Simulation summary

tetragonal ZrHfPb2O6 (P4/mmm) by PBEsol (remark: doubtful) -> electron effective mass 0.27 m0
monoclinic Ga2InSc3N6 (C2/c) by LAK (remark: doubtful) -> electron effective mass 0.64 m0
trigonal AlGaP2 (P3m1) by rev-vdW-DF2 -> electron effective mass 0.28 m0
monoclinic Al4Zn3Mg3N8 (C2), +3% strain along [010], no Poisson relaxation by r2SCAN -> electron effective mass 0.23 m0
tetragonal zinc indium telluride (ZnIn2Te4) (I-4) by PBEsol -> electron effective mass 0.09 m0
orthorhombic Ti2N2O (Cmc2_1) by LDA -> electron effective mass 0.91 m0
tetragonal Al3YLa2O9 (P4/mmm), +0.75% isotropic strain within the (001) plane by PBEsol -> electron effective mass 0.51 m0
monoclinic W2S3Se (Cm), at p = 2 GPa by PBE+D3(BJ) (remark: doubtful) -> electron effective mass 0.48 m0
WTeMo2O12 (Cm) by PBEsol -> electron effective mass 0.58 m0
Cd2Al3GaS8 (C2), +4.5% biaxial strain in the (010) plane by r2SCAN -> electron effective mass 0.26 m0
tetragonal AgLuS2 (I4_1/amd), +1.6% isotropic strain within the (100) plane by PBE -> electron effective mass 0.26 m0
orthorhombic Zr2TiPb3O9 (Cmmm) by r²SCAN+rVV10 (remark: doubtful) -> electron effective mass 0.72 m0
orthorhombic Hf2Mg3O7 (Cmc2_1) by r2SCAN -> electron effective mass 0.46 m0
TiZrPt2S8, two-dimensional crystal by PBE (remark: doubtful) -> electron effective mass 0.51 m0
tetragonal ZrSi5N8 (I-4), +1.5% isotropic strain within the (001) plane by r2SCAN (remark: doubtful) -> electron effective mass 1.63 m0
trigonal Al2GaAs2Sb (P3m1) by r²SCAN+D4 -> electron effective mass 0.08 m0